First-principles data

MoRh2Al (P4/mmm) by PET-MAD-S 1.6 (machine-learned potential) → lowest optical phonon frequency at Γ (imaginary shown as negative) 124.1 cm^-1
NaSrHgBi (F-43m) by DFT-HSE06 → formation enthalpy -0.67 eV/atom